Calculated properties

[a photovoltaic cell's simulation (drift-diffusion from r²SCAN and HSE06, with an input set by hand)] rhombohedral ScGeSe₃ (R-3), light: lamp, lifetime: 1, gap: HSE06, bands: semilocal, electron mobility: 0.12 (remark: with an input set by hand): power conversion efficiency under lamp illumination = 10.4 %, PV cell open circuit voltage under lamp irradiation = 0.77 V, I_sc per watt of incident lamp light = 190 mA/W, fill factor (FF) under the lamp = 71 %
[a photovoltaic cell's simulation (drift-diffusion, with HSE06's gap and AMSET on r²SCAN's bands)] irarsite (IrAsS) (P2₁3): power conversion efficiency under lamp illumination = 1.31 %, fill factor (FF) under the lamp = 83 %, I_sc per watt of incident lamp light = 13 mA/W, PV cell open circuit voltage under lamp irradiation = 1.21 V
[a photovoltaic cell's simulation (drift-diffusion, with HSE06's gap and AMSET on r²SCAN's bands)] monoclinic Sc₂Se₂S (C2/m): power conversion efficiency under lamp illumination = 1.35 %, fill factor (FF) under the lamp = 65 %, I_sc per watt of incident lamp light = 51 mA/W, PV cell open circuit voltage under lamp irradiation = 0.40 V
[a photovoltaic cell's simulation (drift-diffusion, with HSE06's gap and AMSET on r²SCAN's bands)] GaAlTeS2 (Cmc21): power conversion efficiency under lamp illumination = 7.05 %, fill factor (FF) under the lamp = 80 %, I_sc per watt of incident lamp light = 87 mA/W, PV cell open circuit voltage under lamp irradiation = 1.01 V